Al(NO3)(SeO4)·7H2O (P-1) / r2SCAN+rVV10 / mean Bader basin volume (N): 5.4 Å³ / mean Bader basin volume (H): 1.6 Å³ / mean Bader basin volume (Al): 3.1 Å³ / mean Bader basin volume (Se): 8.7 Å³ / mean Bader basin volume (O): 16.7 Å³
Pd2SrAsP (I4/mmm) / r²SCAN / mean Bader basin volume (Sr): 17.8 Å³ / mean Bader basin volume (Pd): 19.3 Å³ / mean Bader basin volume (As): 21.3 Å³ / mean Bader basin volume (P): 18.1 Å³
Bi3SnNa2K3 (Ibca) / r2SCAN+rVV10 / mean Bader basin volume (K): 25.6 Å³ / mean Bader basin volume (Na): 10.8 Å³ / mean Bader basin volume (Sn): 33.1 Å³ / mean Bader basin volume (Bi): 63.6 Å³
C9H12N4O (P-1) / r2SCAN+rVV10 / mean Bader basin volume (C): 7.9 Å³ / mean Bader basin volume (H): 5.9 Å³ / mean Bader basin volume (O): 17.7 Å³ / mean Bader basin volume (N): 15.0 Å³
AuLa (Pnma) / r²SCAN / mean Bader basin volume (La): 24.0 Å³ / mean Bader basin volume (Au): 31.3 Å³
Al4Pd2Hf3 (C2/m) / r²SCAN / mean Bader basin volume (Hf): 15.6 Å³ / mean Bader basin volume (Pd): 26.2 Å³ / mean Bader basin volume (Al): 14.1 Å³
UKO2S (P4mm) / r²SCAN / mean Bader basin volume (K): 18.9 Å³ / mean Bader basin volume (U): 16.8 Å³ / mean Bader basin volume (O): 16.4 Å³ / mean Bader basin volume (S): 29.4 Å³
Ba5GeBi2 (Pnma) / r2SCAN+rVV10 / mean Bader basin volume (Ba): 33.1 Å³ / mean Bader basin volume (Ge): 49.2 Å³ / mean Bader basin volume (Bi): 59.8 Å³
K2Sr3Si3O10 (C2/c) / r²SCAN / mean Bader basin volume (K): 18.0 Å³ / mean Bader basin volume (Sr): 16.8 Å³ / mean Bader basin volume (Si): 2.8 Å³ / mean Bader basin volume (O): 16.6 Å³
UAg2Ca2S6 (C2/m) / r2SCAN+rVV10 / mean Bader basin volume (Ag): 19.9 Å³ / mean Bader basin volume (Ca): 13.3 Å³ / mean Bader basin volume (U): 17.2 Å³ / mean Bader basin volume (S): 29.3 Å³
PbAuPr (P6_3/mmc) / r²SCAN / mean Bader basin volume (Pr): 22.6 Å³ / mean Bader basin volume (Au): 28.1 Å³ / mean Bader basin volume (Pb): 29.8 Å³
Pt3Ba (R-3m) / r²SCAN / mean Bader basin volume (Ba): 28.0 Å³ / mean Bader basin volume (Pt): 23.5 Å³